Simulation summary

r²SCAN gives Fe6 Nb1 Sb4 Ti3 (space group Cmm2, orthorhombic) a cell volume per atom of 15.6 Å^3/atom.